{"formula": "MoTi", "sg": "Pm-3m", "xc": "TPSS", "electronic DOS in a window of about ±0.4 eV centered on the Fermi energy [states/eV per atom]": 1.518}
{"formula": "NbSi2C3", "sg": "P3m1", "case": "V_Si (q = 0) (site 2 of 2), 24-atom cell", "xc": "BLYP", "electronic DOS in a window of about ±0.4 eV centered on the Fermi energy [states/eV per atom]": 0.286}
{"formula": "TaW2ZrS8", "sg": "Pmm2", "xc": "PBE+D3(BJ)", "electronic DOS in a window of about ±0.4 eV centered on the Fermi energy [states/eV per atom]": 0.461}
{"formula": "rock salt ZnS", "sg": "Fm-3m", "xc": "DFT (PBE)", "remark": "doubtful", "electronic DOS in a window of about ±0.4 eV centered on the Fermi energy [states/eV per atom]": 0.089}